Simulation summary

Ba2AlNbO6 (space group Fm-3m, cubic)
functional: MGGAC
computed band gap: 3.65 eV